{"compound": "low-density amorphous InGaZnO4 (4.75 g/cm³)", "system": "O atom (bonded to 3 Ga at 1.88 to 2.04 Å), pristine, quenched model 7", "method": "r2SCAN", "remark": "such values missed their lab check; a learned potential made the glass", "NQCC C_Q for ¹⁷O [MHz]": 5.71, "EFG tensor asymmetry": 0.16}